Calculated properties

[r²SCAN+rVV10] Ag2GaBS4 (I-4): shear modulus = 17 GPa, Young's modulus = 48 GPa
[r²SCAN+U] triclinic Sr11CaCo6Si12O42 (P1): energy of formation = -3.02 eV/atom
[DFT (r2SCAN)] tetragonal BeHgSi2P4 (I-4): energy of formation = -0.25 eV/atom
[DFT (r2SCAN)] La12Ag3InGe4S28 (P3), (0001) surface (remark: may be polar): surface energy = 0.58 J/m2
[r²SCAN+rVV10] (201) tetragonal Zr2TaGe2 surface (P4/mbm): work function = 4.27 eV
[r²SCAN+rVV10] (101) tetragonal Sc2AuZn surface (P4/mmm): work function = 3.51 eV
[DFT (r2SCAN)] monoclinic Hf36AgGe12N12 (Pm), spin-restricted: density = 12.58 g/cm³, cohesive energy = 6.59 eV/atom, states at Fermi level = 0.429 per eV per atom
[DFT (r2SCAN)] (001) tetragonal Rh2CdGa surface (P4/mmm): surface energy = 1.68 J/m2